| Crystal | Symmetry | Method | Density of electronic states g(E) within roughly 0.2 eV on either side of the Fermi level [states/eV per atom] |
|---|---|---|---|
| Y3RhNi | P21/m | PBEsol | 0.804 |